Q: What does LDA give for an atomically thin sheet of Ge2Te3 (space group No. 166) (2-layer stack)?
A: The cleavage energy Ecl is 0.39 J m-2.

Q: What does r²SCAN+D3(BJ) give for a sheet of USeO5 (space group P21/m) (2 layers)?
A: The cleavage energy Ecl is 0.44 J m-2.

Q: What does r²SCAN+D3(BJ) give for an atomically thin sheet of KSnFBr2 (space group No. 11) (2-layer stack)?
A: The cleavage energy Ecl is 0.26 J m-2.

Q: What does r²SCAN+D3(BJ) give for an atomically thin sheet of Zr3S2Se4 (space group No. 12) (1-layer slab)?
A: The cleavage energy Ecl is 0.34 J m-2.

Task: estimate the rVV10 result for an atomically thin sheet of ordered Hf0.6Ti0.4Se1.6Te0.4 (space group No. 8) (2-layer stack).
Answer: cleavage energy Ecl 0.40 J m-2

Q: What does MACE-MPA-0+D3(BJ) (machine-learned potential) give for an atomically thin sheet of ordered In0.5Ga0.5S0.5Te0.5 (space group No. 164) (3-layer stack)?
A: The cleavage energy Ecl is 0.36 J m-2.

Task: estimate the r²SCAN+rVV10 result for an atomically thin sheet of ordered GaTe0.375Se0.625 (space group No. 8) (2-layer stack).
Answer: cleavage energy Ecl 0.27 J m-2

Q: What does rVV10 give for an atomically thin sheet of Hf2ZrSn2S10 (space group No. 8) (2-layer stack)?
A: The cleavage energy Ecl is 0.37 J m-2.

Q: What does HSE06+D3 give for an atomically thin sheet of SbSeCl (space group No. 12) (4-layer stack)?
A: The cleavage energy Ecl is 0.20 J m-2.

Task: estimate the r²SCAN+D3(BJ) result for an atomically thin sheet of ZrPtSe4 (space group No. 12) (2-layer stack).
Answer: cleavage energy Ecl 0.37 J m-2

Task: estimate the PET-OMat-S+D3(BJ) (machine-learned potential) result for an atomically thin sheet of CaThBr6 (space group No. 51) (1-layer slab) (remark: doubtful: a label or description may not fit the structure that was computed).
Answer: cleavage energy Ecl 0.24 J m-2

Task: estimate the HSE06+D3 result for an atomically thin sheet of HgTeSe2 (space group No. 12) (1-layer slab).
Answer: cleavage energy Ecl 0.37 J m-2